We ran r2SCAN on Ba₃PbCl₄F₄ (P4mm, no. 99) and found that its occupation n_3p per Cl atom is 5.7, its occupied Cl 3p band centre relative to the VBM is -0.87 eV, its occupation n_2p per F atom is 5.8 and its occupied F 2p band centre relative to the VBM is -2.43 eV. When CdReO₄Cl (C2/m, no. 12) is calculated with r2SCAN, the Vzz(Cd) is 5.25 ×10²¹ V/m², the ηQ(Cd) is 0.39, the Vzz(Re) is 2.26 ×10²¹ V/m², the ηQ(Re) is 0.77, the Re quadrupolar coupling constant CQ (absolute value) is 106 MHz and the highest-frequency Re NQR line is 29.1 MHz. We ran r²SCAN+rVV10 on TaHSeS (R3m, no. 160) and found that its occupied S 3p band centre relative to the VBM is -2.85 eV. When BaF₄ (P2₁/m, no. 11) is calculated with r2SCAN, the Vzz(Ba) is -1.97 ×10²¹ V/m², the ηQ(Ba) is 0.02, the Ba quadrupolar coupling constant CQ (absolute value) is 11.3 MHz and the highest-frequency Ba NQR line is 5.64 MHz. When Mn₂FeAlC (P4/mmm, no. 123) is calculated with r2SCAN, the volume is 11.9 Å^3/atom. When MoPt₆Ag (P4/mmm, no. 123) is calculated with r2SCAN, the average Bader volume of Mo is 12.0 Å^3, the average Bader volume of Pt is 16.3 Å^3 and the average Bader volume of Ag is 13.7 Å^3. When Na₂TlPuO₆ (P2₁/c, no. 14) is calculated with r2SCAN, the total magnetic moment per atom is 0.00 μB per atom. When Rb₂KNaO₂ (Ibam, no. 72) is calculated with r2SCAN, the CBM effective mass is 0.38 m₀. We ran r²SCAN+U on fenaksite (KNaFeSi₄O₁₀) and found that its CBM effective mass is 0.54 m₀. When PbMn₂I₆ (C2/m, no. 12) is calculated with r²SCAN+U+rVV10, the effective hole mass along a direction tilted 2° from the c axis is 0.60 m₀, the hole eff. mass (b direction) is 1.3 m₀ and the effective mass of holes at 2° to the bc-plane normal is 7.6 m₀. When Na₂HfSi₂O₇ (P1̄, no. 2) is calculated with r2SCAN, the valence-band hole effective mass at an angle of 20° to the reciprocal axis c* is 2.3 m₀, the hole eff. mass (10° from a) is 3.1 m₀ and the hole effective mass mh* at 18° from [010] is 15 m₀. We ran r2SCAN on La5RhIn2 (Pbam) and found that its 400–700 nm absorption cross section per volume of a sphere in water in the small-particle limit is 20 μm²/μm³ and its 700–1350 nm absorption cross section per volume of a sphere in water in the small-particle limit is 6.0 μm²/μm³. We ran r2SCAN on FrLiCmO₃ (Cmcm, no. 63) and found that its volume is 17.8 Å^3/atom. When osmium digermanide (C2/m, no. 12) is calculated with r2SCAN, the average Bader volume of Os is 18.2 Å^3 and the average Bader volume of Ge is 14.5 Å^3. When EuPaIr₂ (Pmmn, no. 59) is calculated with r2SCAN, the total magnetic moment per atom is 0.00 μB per atom. We ran r2SCAN on SrLaPt₄ (F4̄3m, no. 216) and found that its CIE L* is 80, its redness (a*) is 5, its CIELAB b* is 11 and its chroma C* is 12. When Zr₂Ni₄Al₃ (Cmce, no. 64) is calculated with r2SCAN, the ρλ product along the least favorable axis is 21.1 ×10⁻¹⁶ Ω m². When LaSc2Ga6 (P6/mmm) is calculated with r2SCAN, the enthalpy of formation is -0.61 eV atom⁻¹. We ran r²SCAN+rVV10 on K2SnCl4F2 (C2/m) and found that its enthalpy of formation is -2.19 eV atom⁻¹. When Mg₅TiPt₆ (Immm, no. 71) is calculated with r2SCAN, the occupation n_3d per Ti atom is 2.8, the centroid of the occupied Ti 3d PDOS (EF = 0) is -3.19 eV, the occupation n_5d per Pt atom is 9.3 and the centroid of the occupied Pt 5d PDOS (EF = 0) is -3.75 eV. When Rh₃InSnSe₂ (R3̄m, no. 166) is calculated with r2SCAN, the interband contribution to ε2 at 3 eV is 13 and the interband contribution to ε2 at 5 eV is 8.6. When La₈Cu₂In (C2/m, no. 12) is calculated with r2SCAN, the modulus of rigidity is 14.6 GPa, the Young's modulus (Y) is 38.5 GPa, the Poisson ratio is 0.32, the mass per unit volume is 6.60 g/cm³, the incompressibility K is 35.2 GPa and the universal elastic anisotropy index is 0.89. We ran r²SCAN+rVV10 on SrCaHgP2 (Cmc21) and found that its CBM effective mass is 0.22 m₀. When AgGeF₆ (C2/m, no. 12) is calculated with r²SCAN+rVV10 shifted to the HSE06 gap, the refractive index (589 nm, 28° from c) is 1.52, the refractive index for 589 nm light polarised parallel to the b-axis is 1.59 and the 589 nm refractive index along an indicatrix axis inclined at 60° to a is 1.73.